First-principles data

Calculations on Lu₂GeSe [R3̄m] (on the lattice of Lu2SiSe) with r2SCAN-L yield a density of states within about 0.2 eV of the Fermi level of 0.151 states/eV per atom and a mean Fermi velocity of 5.442 10⁵ m/s.
Calculations on dicalcium manganate [I4/mmm] with MACE-MPA-0 (machine-learned potential) (remark: not the ground state) yield a volume of 12 Å³/atom.
With r²SCAN, we obtain for Ti₂Nb₂MoNi [P4mm] (+1.5% biaxial strain in the (110) plane) a strain normal to the (110) plane of -2.018 %.
With AM05, we obtain for C₄I₂F₆Te [C2/c] a mean electron effective mass of 2.92 m_e.
With DFT-LDA, we obtain for VPtS₃Se [P3m1] (spins ferromagnetic) a density of states within about 0.4 eV of the Fermi level of 0.465 states/eV per atom, a spin polarisation near the Fermi level of 38.40 % and a largest spin moment on one atom of 0.897 μB.
With HSE, we obtain for Pt₃Cu₄ [R3m] (+2% biaxial strain in the (0001) plane, other dimensions held) a calculated band gap of 0.0 eV.
With r²SCAN, we obtain for WRh₂Al [P4/mmm] a formation energy of -0.6 eV/atom.
Calculations on SnCl₃Br [Pmn2₁] (at 1 GPa) with DFT-LDA yield a mean electron effective mass of 0.70 m_e.